Calculated properties

LDA run on rhombohedral intermetallic BaAu₂In (R3̄m, #166) finished: ΔH_f = -0.55 eV/atom
HSE06 run on monoclinic ordered SrIrZn₀.₅Cd₁.₅ (Pm, #6) finished: computed bandgap = 0.00 eV
r2SCAN run on delafossite CuInO₂ (R3̄m, #166) finished: highest zone-center phonon frequency of the computed cell = 671.4 1/cm
WC+SOC run on alpha-Pd₃Nb finished: mean density of states in a window of roughly ±0.2 eV centred on E_F = 0.483 states/eV per atom, average Fermi velocity = 4.451 10⁵ m/s
HSE06 run on triclinic ordered SrBr₀.₇₅Cl₀.₂₅I (P1, #1) (remark: doubtful: it includes the strain energy of another functional's geometry) finished: enthalpy of mixing ΔH_mix from the C2/m end members SrBrI and SrClI = 4.509 meV atom⁻¹
HSE06 run on monoclinic ZrAuPO₅ (C2/c, #15) finished: computed E_g (direct) = 4.085 eV
r2SCAN+D3(BJ)-ATM run on monoclinic Sc₂Lu₂N₂O₃ (Cm, #8) (remark: doubtful: it includes the strain energy of another functional's geometry) finished: enthalpy of mixing ΔH_mix from the C2/m end members Lu₄N₂O₃ and Sc₄N₂O₃ = 13.58 meV atom⁻¹
PBEsol run on cubic intermetallic HfIrAuIn (F4̄3m, #216) finished: computed bandgap = 0.00 eV
PET-OMat-S (machine-learned potential) run on cubic intermetallic HfCu₄Zn (F4̄3m, #216) finished: longitudinal sound speed in the polycrystalline material = 4.546 km/s, speed of sound (shear waves, polycrystal) = 2.369 km/s, Debye temperature from elastic constants = 329.7 K
r2SCAN run on hexagonal rubidium yttrium indium sulfide (RbY₂InS₄) (P6̄m2, #187) finished: ΔH_f = -1.92 eV/atom
rSCAN run on Zr3B4 (Immm), on the lattice of Ti3B4 finished: mean density of states in a window of roughly ±0.2 eV centred on E_F = 0.372 states/eV per atom
SCAN run on hexagonal intermetallic ZrCuAl (P6̄m2, #187) finished: mean density of states in a window of roughly ±0.4 eV centred on E_F = 0.522 states/eV per atom